Calculated properties

15R-SiC (space group R3m) | DFT (r2SCAN) | lattice constant a 3.078 Å | lattice constant c 37.77 Å [lab value: a = 3.073 Å (15R)]
MgCN2 (space group P63/mmc), B substituting for C, 12.5% B | DFT (r2SCAN) | lattice constant a 3.254 Å | lattice constant c 9.502 Å | mean distance from the doped site to its 2 nearest neighbours 1.324 Å | change in volume per atom 0.301 %
AlPtMo5Ti (space group Pmm2) | DFT (r2SCAN) | lattice constant a 4.961 Å | lattice constant b 4.998 Å | lattice constant c 4.966 Å
AlGaIn4P6 (space group P3m1) | DFT (r2SCAN) | lattice constant a 4.070 Å | lattice constant c 19.99 Å
ZrTe (space group P-6m2), point defect Na_Zr, 1 out of 18 | DFT (r2SCAN) | lattice constant a 3.828 Å | lattice constant c 3.868 Å | mean distance from the doped site to its 6 nearest neighbours 2.976 Å | change in volume per atom 1.188 %
Ti8C4O3 (space group C2/m), point defect Ge_C (site 3 of 3), 1 out of 8 | DFT (r2SCAN) | lattice constant a 8.715 Å | lattice constant b 8.771 Å | lattice constant c 6.149 Å | mean distance from the doped site to its 6 nearest neighbours 2.354 Å | change in volume per atom 5.496 %
Ga2SrS4 (space group Cccm) | hybrid DFT (HSE06) | lattice constant a 6.035 Å | lattice constant b 10.53 Å | lattice constant c 10.58 Å
La3N2S (space group P-3m1) | DFT (r2SCAN) | lattice constant a 3.832 Å | lattice constant c 9.791 Å | density 6.358 g/cm³ | mean distance to the nearest neighbour 2.666 Å | shortest distance between two atoms 2.575 Å
P4N6O (space group Pnnm), point defect Ge_P (next to 4 N), 1 out of 16 | DFT (r2SCAN) | lattice constant a 6.199 Å | lattice constant b 6.865 Å | lattice constant c 6.880 Å | mean distance from the doped site to its 4 nearest neighbours 1.790 Å | change in volume per atom 2.057 %
La4GeBiTe2 (space group P2/m), point defect In_Bi, 1 out of 4 | DFT (r2SCAN) | lattice constant a 7.984 Å | lattice constant b 4.578 Å | lattice constant c 7.967 Å | mean distance from the doped site to its 6 nearest neighbours 3.198 Å | change in volume per atom -0.013 %
BaSbAs2 (space group C2/m), point defect In_Sb, 1 out of 8 | DFT (r2SCAN) | lattice constant a 10.49 Å | lattice constant b 8.071 Å | lattice constant c 6.210 Å | mean distance from the doped site to its 3 nearest neighbours 2.733 Å | change in volume per atom -0.083 %
Pt2TiMgSr (space group I-4m2) | DFT (r2SCAN) | lattice constant a 4.294 Å | lattice constant c 11.46 Å | density 8.645 g/cm³ | mean distance to the nearest neighbour 2.761 Å | shortest distance between two atoms 2.620 Å
AlCo2Ge (space group P4/mmm) | DFT (r2SCAN) | lattice constant a 3.818 Å | lattice constant c 3.135 Å
InMg7 (space group C2/m) | DFT (r2SCAN) | lattice constant a 6.323 Å | lattice constant b 6.323 Å | lattice constant c 9.529 Å
KNaPdAs2 (space group Cmcm) | hybrid DFT (HSE06) | lattice constant a 6.530 Å | lattice constant b 12.72 Å | lattice constant c 6.007 Å | density 4.238 g/cm³ | mean distance to the nearest neighbour 2.758 Å | mean distance from Pd to its 4 nearest neighbours 2.496 Å
CrMo2W (space group P4mm) | DFT (r2SCAN) | lattice constant a 3.088 Å | lattice constant c 6.167 Å | density 12.08 g/cm³ | mean distance to the nearest neighbour 2.654 Å | shortest distance between two atoms 2.638 Å